formula; space group; functional; remark; formation energy [eV per atom]; experimental value
monoclinic GaSbSTe2; Pm; DFT (PBEsol); -; -0.19; -
trigonal Rb2LiRhF6; P-3m1; DFT (PBE); doubtful: it includes the strain energy of another functional's geometry; -2.35; -
MoCoNi2; F-43m; SevenNet-l3i5 (machine-learned potential); -; 0.03; -
tetragonal GdAgOSe; I41md; MACE-MPA-0+D3(BJ) (machine-learned potential); -; -1.59; -
monoclinic ordered ReSe0.5Te1.5; P21/m; DFT (LDA); doubtful: it includes the strain energy of another functional's geometry; -0.06; -
hexagonal MoReS2Te2; P-6m2; DFT (LDA); doubtful: it includes the strain energy of another functional's geometry; -0.34; -
rhombohedral CoCu2Al; R-3m; DFT (PBEsol); -; 0.07; -
YScAlN3; P3m1; DFT (PBE); -; -1.46; -
orthorhombic KTeSeO6; Imma; rev-vdW-DF2; doubtful: it includes the strain energy of another functional's geometry; -1.08; -
BeLa2As2Te; P-6m2; DFT (r2SCAN); -; -1.15; -
orthorhombic GaAl2P2Sb; Imm2; vdW-DF; -; -0.50; -
orthorhombic ordered Hf0.25Ti0.75Si2; C222; PET-MAD-S 1.6 (machine-learned potential); -; -0.50; -
rhombohedral Rb2Mn3GeF12; R-3m; PBE+U; -; -2.97; -
monoclinic ordered Ge1.5Si1.5N4; C2; DFT (PBEsol); doubtful: it includes the strain energy of another functional's geometry; -0.72; -
hexagonal cadmium telluride (CdTe); P63mc; DFT (PBE); doubtful: it includes the strain energy of another functional's geometry; -0.44; CdTe (F-43m): formation enthalpy = -92.5 kJ/mol, or -0.479 eV/atom (single crystal, 298 K)
rhombohedral Fe4CoNi2; R-3m; AM05; doubtful: it includes the strain energy of another functional's geometry; 0.08; -